SevenNet-l3i5 (machine-learned potential) gives CrCS (space group Pmn2$_{1}$, #31) (remark: doubtful: it relaxed to a cell whose proportions differ from the given one's by over 8%) a lowest optical phonon at the zone centre (negative if imaginary) of 125.3 cm⁻¹.
DFT (PBEsol) predicts that Si$_{5}$CGe$_{4}$ (space group R3m, #160) has a lowest optical phonon at the zone centre (negative if imaginary) of 60.40 cm⁻¹.
PET-OMat-S (machine-learned potential) gives Fe2CoNi (space group Imm2) a lowest optical phonon at the zone centre (negative if imaginary) of 90.74 cm⁻¹.
PET-MAD-S 1.6 (machine-learned potential) predicts that Hf$_{3}$S$_{4}$ (space group C2/m, #12) has a lowest optical phonon at the zone centre (negative if imaginary) of 71.52 cm⁻¹.